Simulation summary

r2SCAN+rVV10 predicts that the (0001) surface of rhombohedral LaOF (R-3m) has an ionization energy of 6.09 eV.

r2SCAN predicts that Pd4RbSr (F-43m) has a shear modulus of 32 GPa and a Young's modulus of 85 GPa.

r2SCAN gives C10W10Zn (P3m1) a formation energy of -0.04 eV per atom.

r2SCAN+rVV10 predicts that CePdBi (P63/mmc) has a density of 9.89 g/cm³, an energy above competing phases of 77 meV/atom, a cohesive energy of 4.70 eV/atom and a states at Fermi level of 0.14 per eV per atom.

r2SCAN predicts that Al3Ru2 (I4/mmm) has a density of 6.97 g/cm³, an energy above competing phases of -20 meV/atom, a cohesive energy of 5.44 eV/atom and a states at Fermi level of 0.24 per eV per atom.

r2SCAN gives wurtzite-stannite Cu2GeHgS4 (Pmn21) a formation energy of -0.38 eV per atom.

HSE06 predicts that Li2Se3Sn (Cc) has a theoretical band gap of 2.20 eV.

r2SCAN gives Bi2PbPd (P4/nmm) a formation energy of -0.07 eV per atom.

PBEsol predicts that MgO: MgO with 4 H added and 1 Mg removed, in charge state +2, structure ef81d2 has an energy from the start of 0.03 eV.

r2SCAN+rVV10 gives BrClTh (P-3m1) a magnetic moment of 0.00 μB per atom.

PBEsol predicts that HfSi3 (Cmcm) has a magnetic moment of 0.00 μB per atom.

r2SCAN+rVV10 predicts that Ca3Sb2 (Pnma) has a volume of 31.8 Å³ per atom.